Task: estimate the r2SCAN + spin-orbit coupling result for Cu3FeS4 [I-42m].
Answer: orbital moments (spins along c, Fe) 0.036 μB and orbital moments (spins along a, Fe) 0.036 μB

Q: What does r2SCAN + spin-orbit coupling give for CsBeCrSe3 [Cmcm]?
A: The orbital moments (spins along a, Cr) is 0.001 μB and the orbital moments (spins along b, Cr) is 0.006 μB.

Task: estimate the r2SCAN + spin-orbit coupling result for ScMgNi10 [Pmmm].
Answer: orbital moments (spins along a, Sc) -0.006 μB

Task: estimate the r2SCAN + spin-orbit coupling result for YMnRhSi2 [I-4m2].
Answer: orbital moments (spins along [3 0 −1], Y) 0.000 μB, orbital moments (spins along [3 0 −1], Mn) 0.023 μB, orbital moments (spins along b, Y) 0.002 μB and orbital moments (spins along b, Mn) 0.023 μB

Q: What does r2SCAN + spin-orbit coupling give for WCr2Al [Imm2]?
A: The orbital moments (spins along a, W) is -0.007 μB and the orbital moments (spins along b, W) is -0.004 μB.

Task: estimate the r2SCAN + spin-orbit coupling result for CuCrSnSe4 [Imma].
Answer: orbital moments (spins along c, Cr) -0.001 μB and orbital moments (spins along a, Cr) -0.010 μB

Q: What does r2SCAN + spin-orbit coupling give for Mn3RhPt4 [Cmmm]?
A: The orbital moments (spins along a, Rh) is 0.034 μB and the orbital moments (spins along c, Rh) is -0.003 μB.

Task: estimate the r2SCAN + spin-orbit coupling result for Sc3FeGa3Ge2 [P-62m].
Answer: orbital moments (spins along c, Fe) 0.054 μB and orbital moments (spins along a, Fe) 0.045 μB

Task: estimate the r2SCAN + spin-orbit coupling result for Hf2MnPd9 [P4/mmm].
Answer: orbital moments (spins along c, Mn) 0.016 μB and orbital moments (spins along a, Mn) 0.016 μB

Task: estimate the r2SCAN + spin-orbit coupling result for FeVAsO6 [P42nm].
Answer: orbital moments (spins along c, Fe) 0.017 μB and orbital moments (spins along a, Fe) 0.014 μB

Task: estimate the r2SCAN + spin-orbit coupling result for Y2CoIrAl [Imm2].
Answer: orbital moments (spins along c, Ir) 0.018 μB and orbital moments (spins along c, Al) -0.007 μB

Task: estimate the r2SCAN + spin-orbit coupling result for Mn2FeRu [I4/mmm].
Answer: orbital moments (spins along a, Mn) 0.021 μB, orbital moments (spins along a, Ru) 0.023 μB, orbital moments (spins along b, Mn) 0.017 μB, orbital moments (spins along b, Fe) 0.042 μB and orbital moments (spins along b, Ru) 0.010 μB

Task: estimate the r2SCAN + spin-orbit coupling result for NbMo2Fe9 [R-3m].
Answer: orbital moments (spins along c, Mo) 0.009 μB and orbital moments (spins along a, Mo) 0.012 μB

Q: What does r2SCAN + spin-orbit coupling give for Ni3Pt [P63/mmc]?
A: The orbital moments (spins along c, Ni) is 0.044 μB and the orbital moments (spins along a, Ni) is 0.046 μB.

Q: What does r2SCAN + spin-orbit coupling give for VFeNiGa [F-43m]?
A: The orbital moments (spins along c, Fe) is 0.027 μB and the orbital moments (spins along a, Fe) is 0.029 μB.

Q: What does r2SCAN + spin-orbit coupling give for CaFe2Si2 [I4/mmm]?
A: The orbital moments (spins along [0 1 0.42], Fe) is 0.058 μB, the orbital moments (spins along [0 1 0.42], Si) is -0.004 μB, the orbital moments (spins along a, Fe) is 0.051 μB and the orbital moments (spins along a, Si) is 0.001 μB.

Q: What does r2SCAN + spin-orbit coupling give for ScTi2In4 [I4/mmm]?
A: The orbital moments (spins along c, Ti) is -0.029 μB and the orbital moments (spins along a, Ti) is -0.028 μB.

Task: estimate the r2SCAN + spin-orbit coupling result for ZrCo4Si2 [P42/mnm].
Answer: orbital moments (spins along c, Zr) 0.018 μB and orbital moments (spins along a, Zr) 0.009 μB

Q: What does r2SCAN + spin-orbit coupling give for Co2NiGa4 [I4/mmm]?
A: The orbital moments (spins along c, Co) is 0.039 μB.

Q: What does r2SCAN + spin-orbit coupling give for Ba3Fe2InO8 [P-3m1]?
A: The orbital moments (spins along [0.50 1 −0.24], Fe) is 0.001 μB and the orbital moments (spins along a, Fe) is 0.005 μB.

Task: estimate the r2SCAN + spin-orbit coupling result for YFe2P2 [I4/mmm].
Answer: orbital moments (spins along c, Fe) 0.029 μB and orbital moments (spins along a, Fe) 0.029 μB

Q: What does r2SCAN + spin-orbit coupling give for Mg4MnAu5 [P4/mmm]?
A: The orbital moments (spins along c, Mn) is -0.009 μB.

Q: What does r2SCAN + spin-orbit coupling give for NiPt3 [Pmmm]?
A: The orbital moments (spins along b, Ni) is 0.018 μB and the orbital moments (spins along c, Ni) is 0.017 μB.

Q: What does r2SCAN + spin-orbit coupling give for K4Fe2O5 [P21/c]?
A: The orbital moments (spins along [−0.78 0 1], Fe) is 0.017 μB and the orbital moments (spins along b, Fe) is 0.017 μB.

Task: estimate the r2SCAN + spin-orbit coupling result for CoInTaS3 [P21/m].
Answer: orbital moments (spins along b, Ta) -0.028 μB, orbital moments (spins along [1 0 −0.40], Co) 0.048 μB and orbital moments (spins along [1 0 −0.40], Ta) -0.023 μB

Q: What does r2SCAN + spin-orbit coupling give for CrCoNi14 [Amm2]?
A: The orbital moments (spins along a, Cr) is -0.001 μB and the orbital moments (spins along b, Cr) is -0.005 μB.

Task: estimate the r2SCAN + spin-orbit coupling result for Hf2NbCo [P4/mmm].
Answer: orbital moments (spins along c, Hf) -0.011 μB, orbital moments (spins along c, Nb) -0.012 μB, orbital moments (spins along a, Hf) -0.008 μB, orbital moments (spins along a, Nb) -0.009 μB and orbital moments (spins along a, Co) 0.068 μB

Q: What does r2SCAN + spin-orbit coupling give for Pd4Cu [I4/mmm]?
A: The orbital moments (spins along [110], Cu) is 0.002 μB.

Q: What does r2SCAN + spin-orbit coupling give for YFe2Co2 [I4/mmm]?
A: The orbital moments (spins along c, Y) is -0.008 μB, the orbital moments (spins along c, Fe) is 0.055 μB, the orbital moments (spins along a, Y) is -0.010 μB and the orbital moments (spins along a, Fe) is 0.050 μB.

Task: estimate the r2SCAN + spin-orbit coupling result for SrMnIn4 [Cmcm].
Answer: orbital moments (spins along c, Mn) 0.007 μB and orbital moments (spins along b, Mn) 0.018 μB

Task: estimate the r2SCAN + spin-orbit coupling result for C5H11GdO8 [P21/m].
Answer: orbital moments (spins along b, Gd) 0.015 μB and orbital moments (spins along [−0.05 0 1], Gd) 0.014 μB

Task: estimate the r2SCAN + spin-orbit coupling result for VCoRu2 [P4/mmm].
Answer: orbital moments (spins along b, Ru) 0.010 μB and orbital moments (spins along a, Ru) 0.008 μB